* triclinic C16H17N3O3 (P-1, No. 2): r²SCAN+rVV10 electron effective mass along the a axis 3.5 m_0
* monoclinic Tl2GdP2S7 (C2/m, No. 12): r²SCAN+rVV10 electron effective mass along b 0.75 m_0, me* (4° from c*) 1.5 m_0, effective electron mass at 4° to the a direction 4.6 m_0
* C30H28Cu2N6O12 (P-1): r²SCAN+rVV10 electron effective mass me* at 24° to [1−10] 45 m_0
* orthorhombic AgHf2TeO8 (Cmmm, No. 65): DFT-r2SCAN me* along c 2.0 m_0, electron effective mass along the a axis 2.3 m_0, electron effective mass along b 7.9 m_0
* tetragonal Zn3BeS4 (I-42m, No. 121): DFT-r2SCAN in-plane (ab) electron effective mass 0.24 m_0, me* along c 0.27 m_0
* tetragonal BeZnSi2As4 (I-4, No. 82): DFT-r2SCAN in-plane (ab) electron effective mass 0.37 m_0, me* along c 0.31 m_0
* triclinic C18H17FO4 (P-1, No. 2): r²SCAN+rVV10 electron effective mass me* at 8° to [1−11] 10 m_0, electron effective mass me* at 12° to [1−1−1] 34 m_0
* Tl3CoBr5 (I4/mcm): r²SCAN+U+rVV10 in-plane (ab) electron effective mass 5.9 m_0, me* along c 4.7 m_0
* trigonal YFeTeO6 (P-31c, No. 163): r²SCAN+U in-plane (ab) electron effective mass 13 m_0
* orthorhombic Ba2MnZrTe5 (Cmc2_1, No. 36): r²SCAN+rVV10 electron effective mass along the a axis 0.21 m_0, me* along c 1.2 m_0, electron effective mass along b 6.2 m_0
* Ag2CoPdF6 (P-1): r²SCAN+U electron effective mass at 19° from the b axis 3.1 m_0, electron effective mass me* at 18° to [10−1] 6.3 m_0, electron effective mass me* at 21° to [1−11] 31 m_0
* monoclinic NiPO4 (P2_1/c, No. 14): r²SCAN+U electron effective mass m* along a direction tilted 11° from the reciprocal axis a* 7.2 m_0, electron effective mass me* at 11° from c 8.7 m_0, electron effective mass along b 20 m_0
* olivine-type Ca2SiSe4: r²SCAN+rVV10 electron effective mass along b 0.60 m_0, me* along c 0.74 m_0, electron effective mass along the a axis 4.2 m_0
* KNpH2F8 (P-1): r²SCAN+rVV10 effective electron mass at 9° to the b* axis 47 m_0
* orthorhombic ZnGeN2 (Pna21): DFT-r2SCAN me* along c 0.19 m_0, electron effective mass along the a axis 0.21 m_0, electron effective mass along b 0.22 m_0
* monoclinic (I2)(AsF6) (C2/m, No. 12): r²SCAN+rVV10 electron effective mass along b 6.1 m_0
* NbS2BrCl (P-1): r²SCAN+rVV10 electron effective mass at 10° from the b axis 0.83 m_0, electron effective mass m* along a direction tilted 14° from the reciprocal axis a* 1.7 m_0, me* (5° from c*) 10 m_0
* Sr2VS4 (Pnn2): r²SCAN+rVV10 electron effective mass along b 4.8 m_0, electron effective mass along the a axis 6.4 m_0, me* along c 13 m_0
* orthorhombic FeI3Cl4 (Imm2, No. 44): r²SCAN+U+rVV10 electron effective mass along b 0.91 m_0, me* along c 4.0 m_0, electron effective mass along the a axis 15 m_0
* monoclinic Li2PbI4 (C2/m, No. 12): r²SCAN+rVV10 electron effective mass along b 0.20 m_0, effective electron mass at 5° to the a direction 0.48 m_0, me* (5° from c*) 1.1 m_0
* orthorhombic CsCoInF6 (Imma, No. 74): r²SCAN+U electron effective mass along b 0.56 m_0, electron effective mass along the a axis 0.62 m_0, me* along c 0.64 m_0
* Na2CeYS4 (P2/m): DFT-r2SCAN electron effective mass m* along a direction tilted 7° from the reciprocal axis a* 0.81 m_0, electron effective mass along b 0.89 m_0, electron effective mass me* at 7° from c 0.94 m_0
* rhombohedral NaZn4As3 (R-3m, No. 166): DFT-r2SCAN in-plane (ab) electron effective mass 0.22 m_0, me* along c 0.38 m_0
* triclinic In3ZrF7 (P1, No. 1): r²SCAN+rVV10 electron effective mass me* at 25° to [110] 0.47 m_0, electron effective mass me* at 17° to [1−10] 0.80 m_0, me* (17° from c*) 0.92 m_0